Simulation summary

When As on S's site in zinc-blende CdS (space group F-43m) is calculated with DD-RSH-CAM (remark: this method missed its lab check on levels), the luminescence band width at room temperature for capture of an electron by the defect with charge 0 is 0.39 eV.
When an interstitial silver atom in α-Si₃N₄ (space group P31c, trigonal) is calculated with DD-RSH-CAM (remark: a lower state may be missing; a charge may not be stable; this method missed its lab check on levels), the PL band width W(300 K) for hole capture by the 0 state is 0.61 eV.
When interstitial Cr in alpha-Ga2O3 (space group R-3c) is calculated with DFT-HSE06 (remark: a lower state may be missing; this method missed its lab check on levels), the PL band width W(300 K) for hole capture by the +2 state is 0.79 eV.
We ran DFT-HSE06 on palladium incorporated on the aluminum sublattice in alpha-Al₂O₃ (space group R-3c, rhombohedral) and found that its luminescence band width at room temperature for capture of an electron by the defect with charge 0 is 0.88 eV.
We ran DD-RSH-CAM on titanium incorporated on the zinc sublattice in ZnInGaO₄ (space group R3m, rhombohedral) (remark: this method missed its lab check on levels) and found that its PL band width W(300 K) for hole capture by the +1 state is 0.79 eV.
When zinc incorporated on the silicon sublattice in zircon-type HfSiO₄ is calculated with DFT-HSE06, the luminescence band width at room temperature for capture of an electron by the defect with charge -1 is 0.62 eV.
When Ti on Y's site in rhombohedral YOF (space group R-3m) is calculated with DFT-HSE06 (remark: this method missed its lab check on levels), the PL band width W(300 K) for hole capture by the 0 state is 0.83 eV.
When As on N's site in ScAl7N8 (space group Cm) (an ordered alloy, on the 2a site with 4 Al neighbours at a mean 1.94 Å) is calculated with DD-RSH-CAM, the luminescence band width at room temperature for capture of an electron by the defect with charge +1 is 0.59 eV.
We ran DFT-HSE06 on boron incorporated on the phosphorus sublattice in zinc-blende AlP (space group F-43m, cubic) and found that its PL band width W(300 K) for hole capture by the -2 state is 0.36 eV.
We ran DD-RSH-CAM on an interstitial ruthenium atom in rutile GeO₂ (remark: a lower state may be missing; this method missed its lab check on levels) and found that its luminescence band width at room temperature for capture of an electron by the defect with charge +3 is 0.68 eV.
We ran DFT-HSE06 on an interstitial silicon atom in C (space group Fd-3m, cubic) (remark: a lower state may be missing; not converged with the cell's size; this method missed its lab check on levels) and found that its PL band width W(300 K) for hole capture by the -1 state is 0.39 eV.
We ran DD-RSH-CAM on Si on Pb's site in tetragonal PbTiO3 (space group P4mm) (remark: a lower state may be missing) and found that its PL band width W(300 K) for hole capture by the +1 state is 0.88 eV.
When an interstitial molybdenum atom in 3C-SiC (space group F-43m, cubic) is calculated with DD-RSH-CAM (remark: a lower state may be missing; this method missed its lab check on levels), the luminescence band width at room temperature for capture of an electron by the defect with charge +2 is 0.54 eV.
We ran DD-RSH-CAM on silicon incorporated on the sulfur sublattice in 2H-MoS₂ (space group P6₃/mmc, hexagonal) (remark: not converged with the cell's size) and found that its luminescence band width at room temperature for capture of an electron by the defect with charge 0 is 0.18 eV.
When chromium incorporated on the germanium sublattice in cristobalite-like GeSe₂ (space group I-42d, tetragonal) is calculated with DD-RSH-CAM (remark: this method missed its lab check on levels), the PL band width W(300 K) for hole capture by the -2 state is 0.37 eV.
When tin incorporated on the cadmium sublattice in hexagonal CdSe is calculated with DD-RSH-CAM (remark: a charge may not be stable), the PL band width W(300 K) for hole capture by the +1 state is 0.39 eV.